Simulation summary

HfZr2O (C2), at 6 GPa / r2SCAN / DOS near E$_{F}$ (about ±0.2 eV) 0.553 states/eV per atom
Sc$_{2}$PSe (Pmmn, no. 59), -0.75% biaxial strain in the (001) plane / HSE06 / DOS near E$_{F}$ (about ±0.2 eV) 0.246 states/eV per atom / elastic strain energy 1.416 meV atom⁻¹ / mean in-plane stress σ$_{∥}$ (positive = tensile) -1.607 GPa
Au3Ni4Si (P4/mmm), at 9 GPa / revTPSS (remark: doubtful: the average over energy may be far from the value at the Fermi level itself, and can even change the other way) / DOS near E$_{F}$ (about ±0.2 eV) 0.854 states/eV per atom
HgIn$_{4}$Sb$_{4}$Te (R3m, no. 160), on the lattice of HgIn4As4Te / HSE06 / calculated E$_{g}$ 1.05 eV